DFT results

We ran HSE06 on r2SCAN geometries on an O atom (bonded to 3 Ga and 1 Zn at 1.94 to 2.07 Å) in amorphous phase of In-Ga-Zn-O with 1:3:2 cation stoichiometry (defect-free, quenched sample 3) (remark: such values missed their lab check; a learned potential made the glass) and found that its quadrupole coupling C_Q of ¹⁷O is -2.01 MHz.

When MoCl5 adsorbed on hydroxylated monoclinic HfO2(-111), with 2.3 terminal OH and 2.3 bridging OH per nm² (coverage 0.76 per nm², intact) is calculated with HSE06-D3//r2SCAN+rVV10 (remark: not checked against measurements; partly dissociated, with a bond stretched by over 18%; a bond of the surface opens), the adsorption energy (negative if bound) is -3.51 eV.

When an O atom (in OH; bonded to H, and to 3 Ru of the surface) of the adsorbed product of the step H2O → OH* + H* (H2O dissociates at a bond to H) on adsorbate-free Ru (0001) facet (coverage 0.99 per nm²) is calculated with r2SCAN ΔSCF on r2SCAN+rVV10 geometries (remark: not checked against measurements; the product may have lower forms), the core-level O 1s binding-energy shift (relative to O bonded to 2 H in gaseous H2O, after adding the adsorbate-free surface's work function) is -3.42 eV, the initial-state part of the O 1s shift (relative to O bonded to 2 H in gaseous H2O, after adding the adsorbate-free surface's work function) is 1.79 eV and the final-state (screening) part of the O 1s shift (relative to O bonded to 2 H in gaseous H2O, after adding the adsorbate-free surface's work function) is -5.21 eV.

We ran DFT (LDA) on a (110) superlattice of rutile TiO2 and ZrO2 (2 and 2 cation planes in turn, stress-free, space group P-1, the ideal rutile cell's axes a ≤ b) (remark: not checked against measurements) and found that its lattice constant a is 4.704 Å, its lattice constant b is 4.713 Å, its lattice constant c is 3.106 Å, its volume per formula unit is 34.41 Å³ and its largest deviation of a cell angle from 90° is 1.5 degrees.